Calculations on Ga-site Ge adjacent to Ga-site Be in monoclinic Ga2O3 (charge +1, spin 1/2, on the Ga site with 4 O at a mean 1.84 Å and the Ga site with 4 O at a mean 1.84 Å, about C1 symmetry, nucleus: Ga with 6 O at 1.94 to 2.09 Å, 4.17 Å from the atom with the most spin) with DFT-HSE06 (remark: the isotropic part lacks core polarization) yield a smallest-magnitude principal value of the ⁶⁹Ga hyperfine tensor of -3.58 MHz, a ⁶⁹Ga principal hyperfine coupling constant (second largest in magnitude) of -4.16 MHz and a gallium-69 hyperfine parameter along the principal axis of strongest coupling of -4.36 MHz.
Calculations on a vacancy on the Ga sublattice adjacent to As-site Te in zinc-blende GaAs (charge 0, spin 1, about C3v symmetry, nucleus: Ga with 4 As at 2.45 to 2.46 Å, 4.85 Å from the atom with the most spin, mean of 3 alike) with DFT-HSE06 (remark: the ground state is unsure; probably depends on the cell's size; the isotropic part lacks core polarization) yield a smallest-magnitude principal value of the ⁶⁹Ga hyperfine tensor of -6.62 MHz, a ⁶⁹Ga principal hyperfine coupling constant (second largest in magnitude) of -6.92 MHz and a gallium-69 hyperfine parameter along the principal axis of strongest coupling of -7.20 MHz.
Calculations on As on N's site next to As on N's site in wurtzite GaN (P63mc) (charge +1, spin 1/2, about Cs symmetry, nucleus: Ga with 2 N at 1.87 Å and 2 As at 2.29 Å, 2.29 Å from the atom with the most spin) with DFT-HSE06 (remark: the isotropic part lacks core polarization) yield a smallest-magnitude principal value of the ⁶⁹Ga hyperfine tensor of 9.33 MHz, a ⁶⁹Ga principal hyperfine coupling constant (second largest in magnitude) of -74.8 MHz and a gallium-69 hyperfine parameter along the principal axis of strongest coupling of -78.6 MHz.
Calculations on Ga on P's site in zinc-blende GaP (F-43m) (charge 0, spin 1, about C3v symmetry, nucleus: Ga with 4 P at 2.35 to 2.36 Å, 6.05 Å from the atom with the most spin, mean of 3 alike) with DFT-HSE06 (remark: the ground state is unsure; the isotropic part lacks core polarization) yield a smallest-magnitude principal value of the ⁶⁹Ga hyperfine tensor of 9.56 MHz, a ⁶⁹Ga principal hyperfine coupling constant (second largest in magnitude) of 9.72 MHz and a gallium-69 hyperfine parameter along the principal axis of strongest coupling of 14.9 MHz.